First-principles data

ZrPt$_{2}$Se$_{3}$Te$_{3}$ [Cm, No. 8], 2D form, 2 ML; r2SCAN+D3(BJ); cleavage energy: 0.43 J/m²